DFT results

Au2HgSiSTe2Se [Cm, no. 8]
functional: optPBE-vdW
remark: doubtful: the cell and its end members may not have kept one structure
excess enthalpy over a mechanical mixture of Cm Au2HgSiSSe3 and Cm Au2HgSiSTe3: 4.712 meV per atom